First-principles data

* Cr2OSCl2 [No. 25]: rev-vdW-DF2 max. atomic spin moment m_s 2.959 μ_B
* ZnFeAsCl [No. 8]: GGA-PBE max. atomic spin moment m_s 3.026 μ_B
* Cr2Te3 (dichromium tritelluride) [No. 148]: DFT-LDA max. atomic spin moment m_s 2.532 μ_B [expt.: Cr2Te3 (P-31c): ordered moment 2.1 μB (for Cr, neutron diffraction)]
* Li2CoOF3 [C2/m]: PBE+U max. atomic spin moment m_s 3.030 μ_B